Computed values

## amorphous Al2O3 bearing OH, reconstructed and then loaded with 3.6 HCl per square nanometre, recoil ejection of AlCl(OH2) from the surface, AlCl(OH2) launched as a whole along the outward normal, its Al having 3 bonds to surface O and lying 1.47 Å below the outermost atom, 1.11 nm² surface cell, T = 0 K
r²SCAN molecular dynamics results
remark: not checked against measurements; may be off, as the trajectory didn't conserve energy well; a learned potential made the glass
estimated outward translational kinetic energy of emitted AlCl(OH)2 far from the surface, given a recoil of 10.38 eV: 0.15 eV